Calculated properties

r2SCAN+U ΔSCF estimate, scaled to measurement gives CsCaThF₇ in Amm2, orthorhombic an est. lowest Eu(II) 4f-to-5d transition energy in absorption of 3.12 eV.